Calculated properties

| Crystal | Symmetry | System | Functional | Remark | Result |
|---|---|---|---|---|---|
| Cu6Sn5 | C2/c | η′-phase structure, axes b < c < a, β = 98°, in shear on (110) along [-110], other stresses relaxed | r2SCAN | - | true shear stress at a shear strain of 1.4% 0.62 GPa; true shear stress at a shear strain of 3.5% 1.46 GPa; true shear stress at a shear strain of 7% 2.81 GPa; true shear stress at a shear strain of 10.5% 4.21 GPa; true shear stress at a shear strain of 14% 5.33 GPa; true shear stress at a shear strain of 17.5% 6.08 GPa |
| AlSc | Pm-3m | Fe_Al defect | optB86b-vdW on r2SCAN geometries | not checked against measurements | Fe impurity formation energy, referenced to bulk Fe and bulk Al 0.48 eV |
| AlN(10-10), with one F on each top Al and one H on each top N | - | surface F atom (bonded to Al, and to Hf of the adsorbate; accepting an H bond from N; level with the adsorbate-free surface's top heavy atom; one of 2 alike) beside intact adsorbed Hf(NMe2)4, coverage 1.08 per nm² | r2SCAN+rVV10 | - | F–Al bond length 1.82 angstrom; d(F–Hf_ads) 2.29 angstrom; H-bond distance as acceptor, measured to the H on the donor N 1.74 angstrom |
| gas-phase dissociation Co(CO)(NO)(PMe3) → Co(CO)(PMe3) + NO | - | - | ωB97M-V//ωB97X-D3(BJ) | not checked against measurements; spin-contaminated | energy required to break the bond at T = 0 K 1.74 eV |
| hexagonal BN | - | Al_B defect, net spin 1 μB at charge -1 and 0 μB at charge -2 | HISS | one charge is never the lowest (negative U); such values missed their lab check | emission FWHM at 0 K for hole capture in charge state -2 0.64 eV |
| (110) face of bare copper | - | ordered monolayer of the carboxylic acid C13H26O2 (R-COOH → RCOO* + ½ H2, R = dodecyl), 5.58 molecules per nm², 1 per cell | rev-vdW-DF2 | not checked against measurements | bare-substrate work function 4.72 eV |
| V_O plus 2 N replacing 2 neighboring O, near the a-HfO2/a-SiO2 heterointerface | - | 0.3 Å into the amorphous HfO2 from interface 1 | HSE06 | one site in one model; includes a wider rearrangement of the stack; this method missed its lab check | E(0/-2) − EV, with EV of amorphous HfO2 4.68 eV |
| bare Ni(111) | - | ordered monolayer of the amine C6H7N (R-NH2 → RNH2*, R = phenyl), 3.21 molecules per nm², 1 per cell | rev-vdW-DF2 | not checked against measurements; uncertain by about 0.2 μB | change in spin moment of the ferromagnetic slab upon adsorption -0.2 μB per molecule |
| aqueous conversion of [Hg(C3H4N2)2(H2O)2]²⁺ (roughly seesaw, singlet, ligand bound by 2 ring N, protonated at ring N ×2) to [Hg(C3H4N2)2]²⁺ (linear, singlet, ligand bound by 2 ring N, protonated at ring N ×2) | - | balanced by liquid water; ligand, in any protonation state: imidazole | LC-ωPBE-D3(BJ)/SMD//B3LYP-D4 with no outer waters | not checked against measurements | standard Gibbs free energy change at 25 °C -9.5 kJ/mol |
| abstraction reaction IrH(CO)4 + NH2 → Ir(CO)4 + NH3 in the gas phase | - | - | transition-state theory with Eckart tunneling on PW6B95-D3(BJ)//ωB97X-D3(BJ) | not checked against measurements; overstated, as the saddle lies below the reactants; strong spin-orbit coupling is left out | log10 of the high-pressure-limit rate constant (cm³ molecule⁻¹ s⁻¹) at 100 °C -12.6; log10 of the high-pressure-limit rate constant (cm³ molecule⁻¹ s⁻¹) at 200 °C -12.6; log10 of the high-pressure-limit rate constant (cm³ molecule⁻¹ s⁻¹) at 300 °C -12.6; log10 of the high-pressure-limit rate constant (cm³ molecule⁻¹ s⁻¹) at 400 °C -12.6 |
| atomic Cl on mixed-terminated (Al/Co) CoAl(110) pre-dosed with 6.6 Cl per nm² | - | 0.91 nm² cell | rev-vdW-DF2 | this method missed its lab check on clean surfaces | adsorption energy E_ads (negative = bound) -2.92 eV; coverage-induced change in adsorption energy from the clean surface (positive if weaker) 0.90 eV |
| protolytic elimination of HF from ReF6 + CH3OH to form Re(CH3O)F5 in the gas phase | - | - | transition-state theory with Eckart tunneling on ωB97M-V//ωB97X-D3(BJ) | this method missed its lab check on rates; strong spin-orbit coupling is left out | log10 of the per-collision reaction probability at 100 °C in the high-pressure limit -10.3; log10 of the per-collision reaction probability at 200 °C in the high-pressure limit -9.2; log10 of the per-collision reaction probability at 300 °C in the high-pressure limit -8.5; log10 of the per-collision reaction probability at 400 °C in the high-pressure limit -8.0 |
| bare r-TiO2(110) (rutile phase) | - | C atom (in C2H3O2; bonded to 3 H and C) of reacted acetic acid (split into C2H3O2 (on Ti) and H (on O)), coverage 0.87 per nm² | r2SCAN on r2SCAN+rVV10 geometries | other products may be lower | ground-state Bader charge of C -0.05 e; Bader charge on C in the core-hole state, including the charge of the hole -1.10 e; extra electrons in the adsorbate's Bader volumes with the core hole relative to the ground state (overestimate of charge transfer) 0.19 |
| Ga dangling bond (back-bonds to two As and one O) near Al2O3 on In0.5Ga0.5As(001) with a cation-terminated surface | - | 0.5 Å into the In0.5Ga0.5As from interface 1, the upper cation-terminated (001) face of In0.5Ga0.5As against Al2O3, total charge 0, reaction: among the atoms of Ga-H + HCl, a step that breaks Cl-H and forms In-Cl, Al-O and H-H | r2SCAN | one path at one site in one model; the H2 is bound to the site; the start is hardly a minimum; the products have a lower arrangement; not checked against measurements | reaction energy -0.04 eV |
| hydrogen-terminated Si(001)-2×1 surface, in-plane strain −1.5% (positive = tensile) | - | neutral Te atom on Si's site, 2.29 nm² cell | RPBE//r2SCAN+rVV10 | r2SCAN+rVV10 missed its lab check | segregation energy from the ninth to the top atomic layer, negative if favourable -0.78 eV; E_seg, 9th → 2nd layer (negative if favorable) -0.30 eV; segregation energy from the ninth to the third atomic layer (between the dimer rows), negative if favourable 0.02 eV; segregation energy from the ninth to the fourth atomic layer (between the dimer rows), negative if favourable -0.07 eV; segregation energy from the ninth to the fourth atomic layer (under a dimer row), negative if favourable 0.20 eV; ΔE_seg (L9 → L6), <0 favourable 0.01 eV |
| non-crystalline In–Ga–Zn oxide with [In]:[Ga]:[Zn] = 1:3:6 | - | Zn atom (bonded to 5 O; 2.66 Å from the defect) at interstitial H (charge +1; as a hydroxyl; nearest metals Zn at 2.3 Å, Ga at 2.5 Å, Ga at 2.6 Å, Zn at 2.7 Å and Ga at 3.1 Å) | r2SCAN | such values missed their lab check; a learned potential made the glass | C_Q (e²qQ/h) of ⁶⁷Zn 11.6 MHz; EFG asymmetry parameter η 0.63 |